Relaxed structures from a DFT study of Na on Zn's site at the Te core of the 30° Shockley partial in ZnTe (F-43m)

They can include metastable forms and reference structures, such as a clean host or a free molecule. Learned potentials proposed many of the starting structures, and made any amorphous part.

The defect in the dipole's cell (NaTe288Zn287, charge -1), relaxed in r2SCAN:
576
Lattice="23.1802 -21.2111 1.0321 21.8721 21.2111 -1.1864 0 0 17.2967" pbc="T T T"
Te 11.893 10.147 -0.561
Zn 14.391 11.003 -0.45
Zn 29.391 11.084 -0.532
Te 29.392 13.701 -0.496
Te 16.932 6.584 -0.384
Zn 26.928 7.537 -0.411
Te 19.41 10.126 -0.381
Te 26.91 10.168 -0.433
Zn 21.904 11.019 -0.378
Te 14.416 13.674 -0.445
Te 21.917 13.665 -0.357
Zn 16.927 14.538 -0.369
Zn 24.416 14.567 -0.389
Zn 24.521 3.985 -0.258
Te 24.457 6.624 -0.346
Zn 19.418 7.471 -0.347
Te 24.45 17.204 -0.316
Zn 19.5 18.091 -0.272
Te 22.061 3.081 -0.231
Zn 22.235 0.439 -0.057
Zn 29.673 0.512 -0.061
Te 19.776 -0.453 -0.034
Te 27.246 -0.449 -0.044
Zn 14.717 0.357 0.008
Te 24.945 -3.976 0.13
Zn 19.903 -3.094 0.118
Te 17.432 -3.983 0.18
Zn 27.434 -3.102 0.159
Te 30.054 -7.484 0.292
Te 32.578 -3.911 0.283
Te 15.014 -7.516 0.354
Zn 32.563 -6.611 0.379
Zn 12.476 -3.078 0.364
Zn 10.015 -6.608 0.585
Te 9.996 -4.009 0.639
Zn 35.117 -3.14 0.647
Te 40.159 -4.014 0.737
Zn 5.086 -3.099 0.816
Te 5.17 -0.467 0.947
Te 42.808 -0.463 0.893
Te 35.354 -0.447 0.934
Zn 40.352 0.451 0.948
Zn 2.734 0.45 1.028
Te 40.536 3.094 1.169
Zn 5.451 3.944 1.232
Zn 35.686 4.106 1.323
Te 35.676 6.714 1.397
Zn 33.167 0.739 1.54
Zn 8.119 7.5 1.459
Te 33.177 3.297 1.594
Zn 30.655 7.598 1.606
Te 30.652 10.212 1.615
Te 13.166 6.576 1.671
Te 28.196 6.657 1.746
Te 15.654 10.125 1.723
Zn 25.654 11.049 1.737
Zn 28.158 14.588 1.685
Te 10.937 2.87 1.841
Zn 13.302 3.899 1.818
Zn 28.228 4.029 1.824
Te 20.705 6.609 1.825
Zn 15.651 7.455 1.763
Zn 23.186 7.503 1.813
Te 23.166 10.146 1.783
Zn 18.151 11.002 1.778
Te 18.172 13.66 1.794
Te 25.66 13.684 1.763
Zn 20.676 14.549 1.811
Te 18.3 3.072 1.894
Te 25.789 3.091 1.913
Zn 20.772 3.96 1.913
Te 20.722 17.197 1.882
Zn 23.233 18.105 1.86
Te 23.513 -0.451 2.119
Te 30.971 -0.435 2.128
Zn 11.313 0.276 2.126
Zn 18.499 0.431 2.114
Zn 25.97 0.454 2.096
Te 16.054 -0.473 2.178
Te 26.083 -18.113 2.292
Zn 21.174 -17.214 2.298
Te 21.181 -3.979 2.286
Te 28.734 -3.963 2.347
Zn 16.169 -3.103 2.347
Zn 23.661 -3.097 2.274
Te 21.25 -14.569 2.379
Te 28.759 -14.589 2.39
Zn 23.766 -13.689 2.359
Te 23.78 -11.033 2.391
Zn 26.289 -10.162 2.412
Zn 18.789 -10.138 2.426
Te 18.757 -7.503 2.411
Te 26.273 -7.5 2.385
Zn 21.245 -6.622 2.365
Zn 28.775 -6.635 2.439
Zn 31.24 -3.116 2.395
Zn 16.31 -13.644 2.467
Te 16.294 -11.02 2.506
Te 31.29 -11.032 2.525
Zn 13.76 -6.644 2.531
Te 13.721 -4.034 2.494
Zn 33.806 -10.195 2.614
Te 33.821 -7.502 2.565
Zn 11.282 -10.132 2.672
Te 11.268 -7.519 2.717
Zn 36.339 -6.672 2.744
Te 36.388 -3.995 2.812
Te 6.312 -4.002 2.949
Zn 8.816 -3.086 2.856
Zn 38.925 -3.131 2.904
Te 8.894 -0.474 3.082
Te 39.081 -0.467 3.094
Zn 44.061 0.449 3.072
Zn 6.47 0.485 3.076
Zn 36.656 0.508 3.119
Te 1.462 -0.455 3.173
Zn 39.346 4.016 3.345
Te 6.805 3.116 3.389
Te 36.838 3.128 3.458
Zn 34.428 7.59 3.581
Zn 9.442 3.896 3.7
Te 9.358 6.579 3.659
Zn 31.883 4.14 3.774
Te 31.925 6.741 3.752
Zn 11.876 7.419 3.811
Te 11.879 10.115 3.765
Zn 29.393 11.079 3.794
Te 29.394 13.696 3.833
Te 16.947 6.599 3.946
Zn 26.929 7.536 3.912
Te 19.415 10.135 3.945
Te 26.91 10.167 3.891
Zn 14.382 10.984 3.875
Zn 21.909 11.025 3.948
Te 14.41 13.659 3.881
Zn 24.422 14.574 3.935
Te 14.604 3.044 4.022
Te 29.49 3.129 3.992
Te 24.458 6.625 3.978
Zn 19.432 7.482 3.982
Te 21.922 13.672 3.968
Zn 16.922 14.529 3.956
Te 24.461 17.213 4.004
Te 22.061 3.082 4.092
Zn 17.061 3.943 4.069
Zn 24.522 3.986 4.064
Zn 19.497 18.087 4.054
Te 19.788 -0.456 4.285
Te 27.244 -0.448 4.28
Zn 14.823 0.415 4.35
Zn 22.244 0.442 4.265
Zn 29.672 0.511 4.262
Zn 19.911 -3.097 4.441
Te 12.4 -0.538 4.43
Te 22.369 -18.113 4.461
Zn 24.887 -17.219 4.455
Te 24.994 -14.565 4.522
Zn 20.024 -13.673 4.549
Zn 27.527 -13.708 4.545
Te 22.506 -7.502 4.53
Zn 25.002 -6.629 4.535
Te 17.445 -3.992 4.506
Te 24.943 -3.975 4.452
Zn 27.431 -3.1 4.482
Te 17.52 -14.56 4.615
Te 20.029 -11.031 4.582
Te 27.538 -11.037 4.583
Zn 22.53 -10.151 4.551
Te 30.052 -7.486 4.623
Zn 17.498 -6.624 4.578
Te 32.577 -3.913 4.608
Zn 30.05 -10.166 4.675
Zn 15.043 -10.145 4.682
Te 15.019 -7.526 4.682
Zn 32.561 -6.613 4.703
Zn 12.476 -3.138 4.668
Te 12.54 -11.007 4.816
Zn 10.024 -6.641 4.908
Te 10.01 -4.037 4.987
Zn 35.115 -3.141 4.97
Te 40.156 -4.021 5.062
Zn 5.098 -3.081 5.122
Te 42.801 -0.466 5.221
Te 5.193 -0.437 5.227
Te 35.351 -0.449 5.257
Zn 2.744 0.459 5.331
Zn 40.347 0.45 5.275
Zn 10.037 0.295 5.418
Te 40.529 3.094 5.495
Zn 5.556 3.956 5.567
Zn 35.682 4.106 5.645
Te 35.675 6.713 5.721
Zn 8.127 7.43 5.828
Zn 33.164 0.739 5.861
Te 10.604 2.946 5.887
Te 33.175 3.296 5.917
Zn 30.656 7.596 5.931
Te 30.655 10.21 5.94
Te 13.13 6.511 6.005
Te 15.638 10.097 6.047
Zn 28.147 14.586 6.009
Zn 13.147 3.802 6.086
Zn 28.23 4.029 6.148
Te 28.196 6.657 6.07
Zn 15.626 7.419 6.089
Zn 23.191 7.504 6.139
Te 23.166 10.146 6.108
Zn 18.138 10.988 6.102
Zn 25.653 11.046 6.062
Te 18.167 13.65 6.118
Te 25.655 13.679 6.087
Zn 20.673 14.545 6.135
Te 18.339 3.066 6.248
Te 25.79 3.093 6.236
Te 20.712 6.61 6.152
Te 20.726 17.195 6.204
Zn 23.239 18.108 6.18
Zn 20.801 3.963 6.251
Te 23.515 -0.451 6.445
Zn 18.529 0.421 6.438
Zn 25.971 0.456 6.422
Te 16.088 -0.476 6.516
Te 30.97 -0.436 6.452
Te 26.165 -18.104 6.584
Zn 21.164 -17.21 6.629
Te 21.184 -3.979 6.613
Zn 23.662 -3.096 6.599
Te 21.245 -14.565 6.703
Te 28.762 -14.587 6.718
Zn 23.759 -13.681 6.683
Te 23.774 -11.028 6.715
Zn 26.283 -10.16 6.734
Te 18.758 -7.504 6.738
Te 26.27 -7.498 6.707
Zn 21.245 -6.622 6.689
Te 28.731 -3.96 6.671
Zn 16.171 -3.111 6.664
Zn 31.239 -3.117 6.719
Zn 16.309 -13.646 6.791
Te 31.3 -11.084 6.842
Te 16.294 -11.023 6.832
Zn 18.788 -10.139 6.751
Zn 28.771 -6.629 6.764
Te 13.723 -4.033 6.826
Zn 33.803 -10.204 6.939
Te 33.817 -7.513 6.888
Zn 13.764 -6.64 6.852
Zn 11.284 -10.133 6.999
Te 11.273 -7.521 7.051
Zn 36.335 -6.679 7.068
Te 36.383 -4.001 7.135
Zn 8.771 -3.063 7.156
Zn 38.919 -3.135 7.227
Te 6.287 -4.006 7.268
Te 39.073 -0.47 7.417
Zn 6.477 0.393 7.404
Zn 36.65 0.507 7.443
Zn 44.071 0.451 7.387
Te 1.478 -0.449 7.482
Te 8.868 -0.515 7.559
Zn 39.335 4.017 7.667
Te 6.756 3.058 7.755
Te 36.831 3.127 7.781
Zn 34.429 7.588 7.906
Zn 9.354 3.776 8.019
Te 9.356 6.506 8.014
Zn 31.884 4.139 8.1
Te 31.925 6.74 8.077
Zn 11.858 7.408 8.141
Te 11.872 10.102 8.087
Zn 29.393 11.08 8.117
Zn 26.931 7.536 8.238
Te 26.911 10.167 8.216
Zn 14.377 10.975 8.198
Te 14.406 13.651 8.204
Te 29.395 13.697 8.152
Te 14.513 3.001 8.294
Te 29.491 3.13 8.317
Te 16.932 6.582 8.267
Te 24.46 6.625 8.304
Zn 19.422 7.47 8.303
Te 19.409 10.125 8.268
Zn 21.903 11.02 8.271
Te 21.918 13.667 8.292
Zn 16.917 14.525 8.279
Zn 24.418 14.571 8.26
Te 24.456 17.21 8.329
Te 22.076 3.079 8.425
Zn 16.981 3.921 8.359
Zn 24.533 3.986 8.393
Zn 19.493 18.086 8.373
Te 12.348 -0.558 8.53
Te 19.793 -0.46 8.62
Te 27.245 -0.446 8.605
Zn 22.249 0.438 8.594
Zn 29.673 0.512 8.586
Zn 24.926 -17.221 8.747
Zn 14.744 0.336 8.669
Te 22.395 -18.111 8.768
Te 24.993 -14.565 8.838
Te 17.444 -3.991 8.832
Te 24.943 -3.973 8.777
Zn 19.912 -3.1 8.768
Zn 27.431 -3.098 8.807
Te 17.517 -14.56 8.94
Zn 20.02 -13.67 8.873
Zn 27.519 -13.7 8.873
Te 20.027 -11.029 8.908
Te 27.536 -11.032 8.901
Zn 22.527 -10.147 8.876
Te 22.506 -7.499 8.855
Te 30.052 -7.493 8.938
Zn 17.499 -6.623 8.905
Zn 25.001 -6.627 8.859
Te 32.576 -3.917 8.931
Zn 30.053 -10.174 8.98
Zn 15.044 -10.146 9.007
Te 15.02 -7.527 9.005
Zn 32.561 -6.617 9.026
Zn 12.481 -3.084 9.018
Te 12.542 -11.009 9.142
Zn 10.022 -6.623 9.237
Te 10.006 -4.024 9.295
Zn 35.114 -3.144 9.295
Te 40.153 -4.024 9.384
Zn 5.091 -3.082 9.455
Te 42.798 -0.467 9.531
Te 35.352 -0.451 9.584
Te 5.17 -0.439 9.571
Zn 40.344 0.449 9.592
Zn 2.726 0.459 9.665
Te 40.527 3.093 9.809
Zn 5.515 3.964 9.906
Zn 35.683 4.106 9.972
Te 35.676 6.713 10.047
Zn 8.108 7.46 10.137
Zn 33.166 0.738 10.191
Te 10.692 2.967 10.206
Te 33.176 3.296 10.244
Te 13.149 6.564 10.332
Zn 30.656 7.598 10.256
Te 30.653 10.211 10.265
Zn 28.156 14.589 10.329
Zn 13.174 3.884 10.39
Te 28.197 6.657 10.396
Zn 15.645 7.442 10.415
Te 15.644 10.112 10.373
Te 23.164 10.145 10.431
Zn 18.143 10.994 10.426
Zn 25.653 11.049 10.385
Te 18.166 13.653 10.442
Te 25.659 13.683 10.41
Te 18.31 3.066 10.541
Zn 28.233 4.029 10.475
Te 20.704 6.607 10.475
Zn 23.186 7.502 10.462
Zn 20.671 14.545 10.458
Te 20.716 17.194 10.527
Zn 23.227 18.104 10.502
Te 25.794 3.092 10.566
Zn 20.78 3.959 10.563
Zn 11.17 0.3 10.652
Zn 25.974 0.455 10.748
Te 16.068 -0.48 10.834
Te 23.519 -0.453 10.773
Te 30.97 -0.435 10.776
Zn 18.51 0.424 10.763
Te 26.137 -18.104 10.909
Zn 21.16 -17.209 10.928
Te 21.185 -3.98 10.94
Zn 23.663 -3.098 10.925
Te 21.245 -14.565 11.022
Te 28.749 -14.578 11.039
Zn 23.758 -13.678 11.002
Te 23.775 -11.026 11.036
Te 26.27 -7.495 11.03
Zn 21.247 -6.623 11.017
Te 28.732 -3.961 10.993
Zn 16.176 -3.111 10.996
Zn 31.239 -3.116 11.042
Zn 16.31 -13.645 11.118
Zn 26.283 -10.157 11.057
Zn 18.789 -10.139 11.078
Te 18.759 -7.504 11.064
Zn 28.773 -6.632 11.082
Te 13.729 -4.043 11.139
Te 31.295 -11.065 11.155
Te 16.294 -11.022 11.158
Te 33.818 -7.514 11.211
Zn 13.764 -6.652 11.178
Zn 33.805 -10.206 11.266
Zn 11.283 -10.134 11.324
Te 11.271 -7.522 11.373
Zn 36.336 -6.68 11.392
Te 36.386 -4.001 11.459
Zn 8.811 -3.09 11.5
Te 6.306 -4.001 11.588
Zn 38.923 -3.135 11.551
Te 8.857 -0.476 11.738
Te 39.081 -0.469 11.742
Zn 44.049 0.448 11.707
Zn 6.438 0.492 11.728
Te 1.448 -0.456 11.801
Zn 36.657 0.507 11.767
Zn 39.346 4.016 11.991
Te 6.762 3.116 12.069
Te 36.838 3.128 12.105
Zn 34.429 7.59 12.232
Zn 9.39 3.913 12.286
Te 9.341 6.595 12.321
Zn 31.885 4.141 12.426
Te 31.926 6.742 12.402
Te 11.876 10.116 12.417
Zn 29.392 11.084 12.441
Zn 11.863 7.42 12.482
Te 26.91 10.168 12.539
Zn 14.38 10.983 12.528
Te 14.409 13.658 12.529
Te 29.391 13.702 12.479
Te 14.541 3.042 12.591
Te 29.493 3.13 12.644
Te 16.935 6.591 12.595
Te 24.457 6.625 12.626
Zn 19.423 7.475 12.629
Zn 26.928 7.537 12.561
Te 19.41 10.128 12.592
Zn 21.903 11.019 12.596
Te 21.915 13.665 12.615
Zn 16.921 14.529 12.605
Zn 24.414 14.567 12.583
Te 24.444 17.204 12.649
Te 22.062 3.081 12.742
Zn 17.01 3.933 12.679
Zn 24.522 3.985 12.715
Zn 19.497 18.088 12.702
Te 19.788 -0.457 12.939
Te 27.246 -0.448 12.931
Zn 22.244 0.44 12.917
Zn 29.674 0.512 12.912
Zn 24.863 -17.21 13.048
Te 12.366 -0.525 12.973
Zn 14.784 0.416 12.977
Te 22.353 -18.113 13.08
Te 24.945 -3.975 13.103
Zn 19.912 -3.098 13.093
Zn 27.433 -3.101 13.132
Te 24.988 -14.558 13.157
Zn 20.025 -13.674 13.198
Zn 27.519 -13.692 13.205
Te 20.03 -11.031 13.233
Te 27.535 -11.025 13.223
Zn 22.531 -10.151 13.203
Te 22.508 -7.502 13.182
Zn 17.499 -6.623 13.23
Zn 25.003 -6.63 13.186
Te 17.445 -3.992 13.16
Te 17.521 -14.561 13.264
Zn 30.051 -10.163 13.304
Zn 15.044 -10.144 13.334
Te 15.02 -7.525 13.333
Te 30.053 -7.483 13.258
Zn 32.562 -6.611 13.348
Te 32.578 -3.912 13.253
Zn 12.464 -3.117 13.288
Te 12.542 -11.007 13.467
Zn 10.021 -6.629 13.557
Te 10.002 -4.024 13.637
Zn 35.116 -3.14 13.618
Te 40.156 -4.021 13.71
Zn 5.079 -3.099 13.763
Te 5.147 -0.466 13.849
Te 42.805 -0.466 13.867
Te 35.354 -0.448 13.906
Zn 40.351 0.45 13.921
Zn 10.064 0.362 14.046
Zn 2.714 0.456 13.968
Te 40.533 3.093 14.139
Zn 5.413 3.974 14.188
Zn 35.687 4.106 14.296
Te 10.614 2.95 14.371
Te 35.678 6.713 14.371
Zn 33.168 0.739 14.512
Zn 8.125 7.481 14.504
Te 33.179 3.297 14.568
Zn 30.655 7.6 14.579
Te 30.653 10.214 14.588
Zn 13.099 3.781 14.675
Te 13.12 6.509 14.659
Te 28.196 6.658 14.719
Zn 15.608 7.417 14.739
Te 15.639 10.098 14.697
Zn 25.651 11.046 14.709
Te 25.654 13.679 14.734
Zn 28.146 14.595 14.657
Zn 28.228 4.03 14.798
Te 20.707 6.608 14.799
Zn 23.187 7.501 14.786
Te 23.164 10.144 14.755
Zn 18.137 10.987 14.75
Te 18.168 13.65 14.767
Zn 20.672 14.545 14.783
Zn 23.237 18.106 14.831
Te 18.309 3.069 14.869
Te 25.789 3.092 14.887
Zn 20.777 3.96 14.888
Te 20.724 17.195 14.853
Te 16.058 -0.465 15.149
Te 23.513 -0.451 15.096
Te 30.973 -0.435 15.101
Zn 18.504 0.427 15.079
Zn 25.97 0.454 15.072
Te 26.06 -18.106 15.191
Zn 23.662 -3.097 15.25
Zn 21.169 -17.213 15.268
Te 21.248 -14.568 15.35
Zn 23.763 -13.687 15.332
Zn 21.246 -6.622 15.341
Te 21.183 -3.978 15.265
Te 28.735 -3.962 15.318
Zn 16.157 -3.099 15.306
Te 28.755 -14.572 15.359
Zn 16.313 -13.645 15.442
Te 23.779 -11.032 15.363
Zn 26.288 -10.16 15.386
Zn 18.791 -10.138 15.402
Te 18.759 -7.503 15.39
Te 26.273 -7.498 15.356
Zn 28.776 -6.633 15.408
Zn 31.242 -3.116 15.366
Te 16.296 -11.022 15.483
Te 31.292 -11.042 15.476
Te 33.819 -7.499 15.535
Zn 13.758 -6.626 15.495
Te 13.707 -4.017 15.457
Zn 33.802 -10.19 15.591
Zn 11.282 -10.126 15.647
Te 11.269 -7.513 15.698
Zn 36.338 -6.671 15.716
Te 36.387 -3.994 15.783
Zn 8.762 -3.017 15.803
Te 6.283 -4 15.914
Zn 38.924 -3.131 15.875
Zn 6.396 0.384 16.031
Zn 44.074 0.448 16.039
Te 1.479 -0.453 16.138
Te 39.08 -0.466 16.067
Zn 36.656 0.509 16.092
Te 8.829 -0.466 16.164
Te 6.464 2.998 16.329
Zn 39.347 4.015 16.318
Te 36.839 3.128 16.431
Zn 34.429 7.591 16.554
Zn 31.884 4.141 16.748
Te 9.36 6.632 16.652
Te 31.925 6.742 16.724
Zn 11.839 7.457 16.78
Te 14.501 3.017 16.925
Na 9.264 3.62 16.876
Te 29.491 3.13 16.966
Zn 16.966 3.918 16.994
Te 12.325 -0.554 17.203
Te 22.378 -18.114 17.42
Zn 24.907 -17.228 17.403
Te 24.995 -14.571 17.489
Zn 20.027 -13.675 17.523
Zn 27.525 -13.706 17.525
Zn 22.533 -10.153 17.526
Te 22.509 -7.503 17.505
Zn 25.004 -6.63 17.509
Te 17.522 -14.561 17.589
Te 20.032 -11.032 17.557
Te 27.539 -11.033 17.553
Zn 30.054 -10.165 17.632
Zn 17.494 -6.615 17.551
Zn 15.042 -10.137 17.654
Te 12.541 -11.006 17.788
